Simulation summary

## Sc6InAlN8 (#47), -0.75% uniaxial strain along [100]
DFT (PBE) results
lattice constant a: 3.159 angstrom
lattice parameter b: 6.343 angstrom
c: 9.060 angstrom
calculated density: 4.789 g cm⁻³
avg. NN distance rNN: 2.192 angstrom
d_min(Al–first shell): 2.167 angstrom

## InP3O9 (#9), +1.6% biaxial strain in the (001) plane
DFT (PBE) results
lattice constant a: 14.04 angstrom
lattice parameter b: 6.801 angstrom
c: 9.807 angstrom
calculated density: 3.161 g cm⁻³
avg. NN distance rNN: 1.574 angstrom
d_min(P–first shell): 1.495 angstrom
measured: unstrained InP3O9 (monoclinic, Cc): density 3.44 g/cm³ (calculated from lattice parameters)

## Mn2Fe2PdNi3 (#47), +1.5% uniaxial strain along [010]
DFT (PBE) results
lattice constant a: 3.527 angstrom
lattice parameter b: 3.832 angstrom
c: 7.416 angstrom
calculated density: 8.350 g cm⁻³
avg. NN distance rNN: 2.530 angstrom
d_min(Ni–first shell): 2.492 angstrom

## CoNiSiO4 (#14)
PBE+U results
lattice constant a: 6.026 angstrom
lattice parameter b: 4.785 angstrom
c: 10.33 angstrom
conventional-cell β: 90.00 deg

## InGa2Al5N8 (#111), -1% biaxial strain in the (001) plane
DFT (PBE) results
lattice constant a: 4.475 angstrom
c: 9.110 angstrom
calculated density: 4.562 g cm⁻³
avg. NN distance rNN: 1.927 angstrom
d_min(Al–first shell): 1.900 angstrom
first-shell Al bond distance (max.): 1.912 angstrom

## MnFeNi2 (Imm2), +1.5% biaxial strain in the (001) plane
DFT (PBEsol) results
lattice constant a: 3.539 angstrom
lattice parameter b: 3.539 angstrom
c: 6.882 angstrom
calculated density: 8.792 g cm⁻³
avg. NN distance rNN: 2.448 angstrom
d_min(Mn–first shell): 2.442 angstrom

## Ag3Sn (#187), at 7.5 GPa
DFT (LDA) results
lattice constant a: 2.939 angstrom
c: 9.086 angstrom
calculated density: 10.80 g cm⁻³
avg. NN distance rNN: 2.798 angstrom
d_min(Sn–first shell): 2.911 angstrom
first-shell Sn bond distance (max.): 2.939 angstrom
measured: Ag3Sn (Cu3Ti type (oP8), Pmmn) at ambient pressure: density 9.93 g/cm³

## Ge3C (#11)
DFT (r2SCAN) results
lattice constant a: 6.012 angstrom
lattice parameter b: 3.723 angstrom
c: 6.259 angstrom
calculated density: 5.451 g cm⁻³
avg. NN distance rNN: 2.118 angstrom
conventional-cell β: 90.65 deg